DFT results

r2SCAN+rVV10 run on amorphous GeSe, reaction Ge-Ge + HCl → Ge-Cl + H-Ge of one molecule with one Ge-Ge bond, at one 2.5 Å bond picked as typical, with the attacked Ge bonded to 3 Se and 1 Ge, and the leaving Ge to 4 Ge at angles of 82°, 107° and 112° to the bond, before the molecule comes (remark: a learned potential made the glass) finished: Bader charge on Ge at the site of attack = 0.71 e, Bader effective charge of the departing Ge atom = 0.08 e
r2SCAN+rVV10 run on GeSe₂ glass, reaction Ge-Se + HCl → Ge-Cl + H-Se of one molecule with one Ge-Se bond, at one 2.36 Å bond picked as typical, with the attacked Ge bonded to 4 Se, and the leaving Se to 2 Ge at an angle of 102° to the bond, with the molecule beside it, before it reacts (remark: a learned potential made the glass) finished: Bader charge on Ge at the site of attack = 0.97 e, Bader effective charge of the departing Se atom = -0.46 e, net atomic charge of the molecule's Cl from Bader analysis = -0.44 e, Bader charge of the transferred hydrogen = 0.32 e
r2SCAN+rVV10 run on amorphous GeS2, reaction Ge-S + H2S → Ge-SH + H-S of one molecule with one Ge-S bond, at one 2.42 Å bond picked for a low product, with the attacked Ge bonded to 2 S, and the leaving S to 2 Ge at an angle of 89° to the bond, with the molecule beside it, before it reacts (remark: a learned potential made the glass) finished: Bader charge on Ge at the site of attack = 0.88 e, Bader effective charge of the departing S atom = -0.80 e, net atomic charge of the molecule's S from Bader analysis = 0.07 e, Bader charge of the transferred hydrogen = 0.04 e